Simulation summary

BaMg$_{6}$Ge$_{2}$ [P4/mmm, no. 123], C interstitial / r2SCAN / binding energy E$_{b}$ of one inserted C atom -1.10 eV / relaxation volume of one C interstitial 4.5 Å3 / change in total magnetic moment of the cell on adding one C atom 0.00 Bohr magnetons
Lu$_{3}$Ni$_{2}$Ga$_{4}$ [Pnma, no. 62], (001) facet, spin-paired calculation / r2SCAN / surface energy σ 1.46 J m-2